First-principles data

compound & symmetry & case & theory & remark & result \\
\hline
the reaction 13/2 ScSi(s) + ScCp3(g) → 15/2 ScH2(s) + 13/2 SiC(s) + 17/2 C(s) & - & - & rev-vdW-DF2 & this method missed its lab check, putting depositions too far uphill & ΔE_elec of reaction -8.46 eV; reaction free energy at 200 °C with each gas at 1 bar -7.70 eV; reaction free energy at 300 °C with each gas at 1 bar -7.26 eV; reaction free energy at 400 °C with each gas at 1 bar -6.82 eV \\
reaction Ni(CO)4(g) + Al(CH3)3(g) → NiAl(s) + 3/2 C2H6(g) + 4 CO(g) & - & - & optB88-vdW//rev-vdW-DF2 & this method missed its lab check, putting depositions too far uphill & ΔE_elec of reaction 0.69 eV; reaction free energy at 200 °C with each gas at 1 bar -1.30 eV; reaction free energy at 300 °C with each gas at 1 bar -1.69 eV; reaction free energy at 400 °C with each gas at 1 bar -2.08 eV \\
orthorhombic antimony(III) selenide & Pnma & point defect Ca_Sb, at the 4c position, 6 × Se at ⟨d⟩ = 2.95 Å, Δμ = 0 for every species exchanged, relative to its elemental phase & r²SCAN+rVV10 with HSE06 band edges & not checked against measurements & energy of defect formation with the Fermi level at the gap centre -3.71 eV; favored charge state for the Fermi level at the gap center -1 e \\
Ta(110) with 3.3 F per nm² on its terrace & - & etch step *TaF2 + *F → TaF3(g) (the Ta is an adatom, and takes F from the terrace), 1.23 nm² cell & r²SCAN+rVV10 & - & change in zero-point energy from initial state to transition state -0.01 eV \\
indium zinc oxide (amorphous, 1 In per 1 Zn) & - & O atom (bonded to 4 In; 2.53 Å from the defect) at interstitial H (charge -1; as H on metal; nearest metals In at 1.9 Å, In at 2.0 Å, In at 2.6 Å, In at 3.2 Å and In at 3.5 Å) & HSE06 on r²SCAN geometries & such values missed their lab check; a learned potential made the glass; usually not the lowest form at this charge; the sign means little, as η is near 1 & C_Q(¹⁷O) 2.25 MHz \\
β-trisilicon tetranitride & - & (B_Si–Ge_Si) defect complex, most favourable atomic arrangement for each defect charge & r²SCAN & not checked against measurements & Ω_rel at q = 0 -2.7 Å^3 \\
hydroxylated monoclinic HfO2(001), with 7.6 bridging OH per nm² & - & surface Hf atom (bonded to 6 O, and to C of the adsorbate; 1.1 Å below the adsorbate-free surface's top heavy atom) beside intact adsorbed CO, coverage 0.95 per nm² & HSE06 ΔSCF on r²SCAN+rVV10 geometries & its lab check passed, but had no case like this; less sure for a transition metal in a compound & Hf 4f7/2 CLS relative to the substrate component 0.05 eV \\
GaAl3P4 & P-43m & point defect Fe_Al, ordered alloy & HSE06 & less sure for a partly filled d or f shell; this method missed its lab check & trap level Et − Ev (0/1-) 1.02 eV; trap depth Ec − Et (0/1-) 1.29 eV \\
surface reaction COH_ads → CO_ads + H_ads on HfN(100), Hf/N termination & - & - & r²SCAN+rVV10//rev-vdW-DF2 & not checked against measurements & ΔE_rxn (species adsorbed separately) -1.46 eV \\
SiMe3Cl adsorbed on Si(111), with one OH on each top Si atom & - & coverage 0.87 per nm², intact & rev-vdW-DF2//r²SCAN+rVV10 & not checked against measurements; an idealized termination & adsorption energy (negative if bound) -0.40 eV \\
Cl interstitial in amorphous Ga-Zn-O (Ga:Zn = 5:1) & - & where at charge -1 it settles as chloride, Cl forming a 2.35 Å bond to Zn and a 2.52 Å bond to Ga, Fermi level at the bottom of the conduction band, ½Cl2 as the reference state & HSE06 & a learned potential made the glass; not checked against measurements; one site in one model; includes a lasting rearrangement of the glass & E_form, charge state -1 -0.94 eV \\
moly disilicide (MoSi2) & I4/mmm & migration of the palladium interstitial & RPBE on r²SCAN geometries & not checked against measurements & migration barrier within the (001) plane 2.83 eV; Em (3D), upper bound 3.43 eV \\